Simulation summary

InP, point defect Al_i, dopant-favourable growth limit, μ_Al − μ_Al(elemental) = -0.76 eV by r2SCAN+rVV10 with HSE06 band edges + a hydrogenic model with r2SCAN's band mass (remark: a lower state may be missing; not checked against measurements) => energy of formation for net charge 0 with the electron chemical potential at the VBM 3.71 eV
Al7GaN8 (Cm), point defect Na_Al, ordered alloy, substitution at a 2a site surrounded by 4 nitrogen atoms on average 1.90 Å away, grown to best favour this substitution, with sodium and aluminum chemical potentials of -0.15 and -2.23 eV referenced to the pure elements by r2SCAN with HSE06 band edges + a polaron self-interaction correction (remark: a lower state may be missing; not converged with the cell's size; not checked against measurements) => energy of formation for net charge -1 with the electron chemical potential at the VBM 6.64 eV